First-principles data

At the PBEsol level, the scandium bismuth iron oxide ScBi$_2$FeO$_6$ in R3, No. 146 ((0001)-plane biaxial strain: +3%) shows an a of 5.813 Å, a lattice parameter c of 13.76 Å, a ρ$_{calc}$ of 7.608 g/cc, a mean NN distance of 2.075 Å, a minimum first-shell distance around Bi of 2.257 Å and a largest Bi–ligand distance in the first coordination shell of 2.581 Å.
According to PBE, Sc2GaAl in Cmmm (on the lattice of Ti2GaAl) has a calculated band gap of 0.00 eV.